Simulation summary

formula, space group, case, method, surface energy per unit area [J/m2]
H2V2O5 (100), C2/m, thickness t = 6.0 Å, r²SCAN+D3(BJ), 0.65